Calculated properties

* V_P-F complex near the interface of Al2O3 on In-terminated InP(001), InP side, 2.0 Å from interface 1, i.e. the upper (001) face of InP with cation termination meeting Al2O3: r²SCAN (remark: one site in one model; a metastable level in HSE06; includes a wider rearrangement of the stack; its depth differs with its charge; the same calculation in HSE06 missed its lab check) Fermi level position above the InP VBM where the stable charge state changes between +2 and +1 0.38 eV